Computed values

Q: What does GGA-PBEsol give for Al at the Σ9 (114)[1-10] symmetric tilt grain boundary in bcc W (1.17 at/nm² of solute) (remark: the same calculation in r2SCAN missed its lab check)?
A: The min. E$_{seg}$, E(most stable segregation site) − E(most stable site in bulk W) is -0.63 eV.